When HfZr3Si4 (hafnium zirconium silicide) (#6) is calculated with PBE, the density of states within about 0.4 eV of the Fermi energy is 0.312 states/eV per atom.
When a neutral Mo antisite on the P site (site 4 of 5) in TaWMo3P5 (tantalum tungsten molybdenum phosphide) (#156) (30 atoms per supercell) is calculated with r²SCAN, the density of states within about 0.4 eV of the Fermi energy is 0.377 states/eV per atom.
We ran PBE on the neutral Cu interstitial in Sn3C2Ge (#156) (24 atoms per supercell) and found that its density of states within about 0.4 eV of the Fermi energy is 0.226 states/eV per atom.
We ran PBEsol on B2 ruthenium aluminide (#221) and found that its density of states within about 0.4 eV of the Fermi energy is 0.733 states/eV per atom.
When nickel disilicide (#140) ((001) biaxial strain, ε∥ = +0.8%) is calculated with r²SCAN, the density of states within about 0.4 eV of the Fermi energy is 0.271 states/eV per atom.
We ran PBEsol on Bi on the Si site (next to 4 Ge, 1 Mo, 1 Si and 4 W) in W2MoGe2Si4 (#44) (1 in every 12 substituted) and found that its density of states within about 0.4 eV of the Fermi energy is 0.202 states/eV per atom.
When Fe on the Co site (next to 9 Co and 3 Ni) in Co-Ni-Cu compound Co3Ni2Cu (#164) (with 16.7% iron) is calculated with PW91, the density of states within about 0.4 eV of the Fermi energy is 1.109 states/eV per atom, the spin polarization ratio near the Fermi energy is -56.03 %, the total magnetization of the cell is 12.73 Bohr magnetons and the max. atomic spin moment ms is 2.463 Bohr magnetons.
When BaPd2Bi2 (P4/mmm) is calculated with TPSS, the density of states within about 0.4 eV of the Fermi energy is 0.574 states/eV per atom.
When vanadium on the Ta site in ZrTiTaN3 (zirconium titanium tantalum nitride) (#156) (1 in every 4 substituted) is calculated with PBEsol, the density of states within about 0.4 eV of the Fermi energy is 0.407 states/eV per atom, the spin polarization ratio near the Fermi energy is 1.49 %, the total magnetization of the cell is 0.395 Bohr magnetons and the max. atomic spin moment ms is 0.447 Bohr magnetons.
When Sb on the Mo site (site 2 of 2) in TiMo3N4 (titanium molybdenum nitride) (#187) (1 in every 12 substituted) is calculated with PBE, the density of states within about 0.4 eV of the Fermi energy is 0.419 states/eV per atom.
We ran PBE on Zr on the Ta site (3-fold site) in Ta2NbN3 (tantalum niobium nitride) (#174) (with 25% zirconium) and found that its density of states within about 0.4 eV of the Fermi energy is 0.139 states/eV per atom.
When a neutral Sb antisite on the Ti site in titanium diantimonide (#140) (24 atoms per supercell) is calculated with PBEsol, the density of states within about 0.4 eV of the Fermi energy is 0.464 states/eV per atom.
We ran PBEsol on vanadium on the Ta site in a sheet of tantalum diselenide (1 in every 12 substituted) and found that its density of states within about 0.4 eV of the Fermi energy is 0.489 states/eV per atom, its spin polarization ratio near the Fermi energy is 0.37 %, its total magnetization of the cell is 1.49 Bohr magnetons and its max. atomic spin moment ms is 1.126 Bohr magnetons.
We ran r²SCAN on a neutral missing Ti atom in Zr2TiN3 (zirconium titanium nitride) (#10) (24 atoms per supercell) and found that its density of states within about 0.4 eV of the Fermi energy is 0.309 states/eV per atom.
When Sb on the Mo site in NbMoCN (#160) (1 in every 7 substituted) is calculated with PBE, the density of states within about 0.4 eV of the Fermi energy is 0.340 states/eV per atom.
When yttrium diboride (#65) is calculated with revPBE, the density of states within about 0.4 eV of the Fermi energy is 0.335 states/eV per atom.